First-principles data

Mo(N(CH3)2)4 adsorbed on the Si-terminated Mo3Si(110) surface by detailed balance with unit sticking on r2SCAN+rVV10//rev-vdW-DF2 (remark: the same calculation in rev-vdW-DF2 missed its lab check on binding energies; an adsorbed state has a lower form, perhaps behind a barrier) => log10 of the desorption rate constant in s⁻¹ (200 °C) 3.9, log10 of the desorption rate constant in s⁻¹ (300 °C) 6.3, log10 of the desorption rate constant in s⁻¹ (400 °C) 7.9
β-Si3N4(0001) with surface densities of 6.0 nm⁻² for NH2 and 6.0 nm⁻² for NH, band of the free N-H stretch of hydrogen-bonded NH2 bonded to Hf and Si (one mode per cell) at the reacting site after the step N-HfCl3* + NH3 → N-HfCl2(NH2)* + HCl (earlier: HfCl4 binds at N-H and loses Cl as HCl), simulation cell of 1.5 nm² by r2SCAN+rVV10 (remark: such values missed their lab check in r2SCAN+rVV10; the product may have lower forms; rough for a hydrogen-bonded group) => anharmonic wavenumber (Morse estimate) 3287 cm-1